First-principles data

We ran transition-state theory on optB88-vdW//r2SCAN+rVV10 on the reaction C6H6N* + H2 → aniline + H* at a full inhibitor layer of aniline (bound by aniline → C6H6N* + H*; 1.4 per nm²) on dried amorphous SiO2, with strained, exposed Si and 1.4 free OH per nm² (1.45 nm² cell, gas at 10 Pa) (remark: r2SCAN+rVV10 missed its lab check on layers' densities and losses; a higher saddle may lie on the way; a lower path may exist; one patch of a glass that a learned potential made; the slab has a lower form) and found that its Arrhenius activation energy of the reaction from the adsorbed state at 250 °C is 2.36 eV, its log10 of the forward rate constant from the adsorbed state (s⁻¹) at 250 °C is -11.9, its log10 of the rate constant of the reverse reaction in s⁻¹ at 250 °C is -4.0 and its log10 of the probability of reaction per gas-surface collision at 250 °C is -25.0.